| Compound | Symmetry | Case | Functional | Remark | Result |
|---|---|---|---|---|---|
| NbSi2 | #180 | W replacing Nb, rich limits set by the pure elements or spontaneous vacancies, ignoring other compounds | optB86b-vdW on r2SCAN geometries | not checked against measurements | solution energy of W under Nb-rich conditions, relative to bulk W 0.84 eV; solution energy of W under Si-rich conditions, relative to bulk W -0.76 eV |
| sapphire (Al2O3) | - | F replacing O complexed with F replacing O, charge +1, spin 1/2, about C2 symmetry, nucleus: O with 4 Al at 1.85 to 2.00 Å, 3.64 Å from the atom with the most spin | HSE06 hybrid DFT | this charge is never the stable one | ¹⁷O Fermi contact term -13.2 MHz; A_dip(¹⁷O) (A∥ = A_iso + 2A_dip) -1.26 MHz; ¹⁷O quadrupolar coupling constant CQ 2.63 MHz; EFG asymmetry parameter η 0.55; ∫(ρ↑ − ρ↓) dV over the atom's Voronoi cell 0.013 electrons; net s-electron spin within the atom's projector augmented-wave sphere 0.001 electrons |
| V2N | #162 | O trapped at a vacancy of N, the lowest of the inequivalent N sites, O next to 6 V | r2SCAN meta-GGA | - | shortest O-V interatomic distance 2.00 angstrom; distance from O to the nearest ideal N lattice site (vacant) 0.00 angstrom |
| otherwise hydrogen-terminated Si(110) surface | - | loss peak (mostly the umbrella of CH3 bonded to Si) in the infrared difference spectrum (after less before, reacting groups only, field normal to the surface, 20 cm-1 line width) of the step SiH2CH3* → SiH* + CH4(g) (at two bonded surface atoms (Si-SiH2CH3 and Si-H)), 1.3 nm² cell | r2SCAN+rVV10 | not checked against measurements; the product may have lower forms | equivalent single-line IR intensity of the bleach (peak-height basis, per cell) 3.6 km/mol |
| vertically stacked bilayer of PtSSe over ZrS2 (PtSSe ordered S-Pt-Se from below) in AbC AbC stacking | - | sites lettered from the bottom, anions in capitals, strained to a common lattice | optB86b-vdW | not checked against measurements | VBM relative to the vacuum level above -5.494 eV; conduction band edge Ec relative to the vacuum level on the upper side -4.875 eV |
| m-HfO2 | - | Ta replacing Hf complexed with Ba replacing Hf, charge 0, spin 1/2, about C1 symmetry | DD-PBE0 on HSE06 geometries | this charge is never the stable one | total spin population on the Ba atoms 0.02 electrons; total spin population on the Hf atoms -0.03 electrons; total spin population on the O atoms 1.00 electrons; total spin population on the Ta atoms 0.00 electrons |
| non-crystalline Ga-Zn oxide of metal composition Ga:Zn = 2:1 | - | O atom (neighbours Ga at 1.84 Å (which has 4 O), Zn at 1.92 Å (5 O), Zn at 2.02 Å (4 O), Zn at 2.18 Å (4 O)), defect-free, quenched sample 6, 1 eV broadening, energy scale calibrated to ZnO's measured peak | r2SCAN with half a core hole | not checked against measurements; a learned potential made the glass | O K-edge absorption cross section at the 1st of 4 peaks 0.95 Mb; oxygen K-edge photoabsorption cross section at peak 2 of 4 1.04 Mb; O K-edge XANES intensity at the top of peak 3 of 4 (as a cross section) 0.73 Mb; cross section at the 4th of 4 maxima in the O K-edge XANES 0.52 Mb |
| Ni3Si | #221 | I trapped at a vacancy of Si, I next to 12 Ni | PBEsol on rescaled r2SCAN geometries | not checked against measurements; the lowest interstitial has a host atom off its site, which may take a high barrier to reach; the whole cell distorts with the interstitial, so it may depend much on the cell's size; the small cell strains the interstitial, raising its energy | binding energy of interstitial iodine to the vacancy excluding ZPE (positive for attraction) 7.25 eV; I–vacancy binding energy (relative to interstitial I, positive for attraction, with r2SCAN ZPE correction) 7.25 eV |